Computed values

ScNi4Ag (space group F-43m, cubic)
functional: DFT (PBEsol)
bulk modulus: 174 GPa

Na4Be4As3P (space group Imm2)
functional: DFT (PBEsol)
bulk modulus: 48 GPa

Na2ZnSnTe4 (space group I-4, tetragonal)
functional: MACE-MPA-0 (machine-learned potential)
bulk modulus: 16 GPa

Ag2MnZrSe4 (space group Fmm2, orthorhombic)
functional: r2SCAN meta-GGA
bulk modulus: 51 GPa